Simulation summary

| Formula | Symmetry | Functional | Magnetic moment per atom [Bohr magnetons per atom] |
|---|---|---|---|
| CrHfO5 | P2_1 | r2SCAN+rVV10 | 0.00 |
| AuSbO | Pcca | r2SCAN+rVV10 | 0.00 |
| Sr3Y2Sb4 | P2_1/m | r²SCAN | 0.00 |
| Co3NiSn2 | P4/mmm | r²SCAN | 0.76 |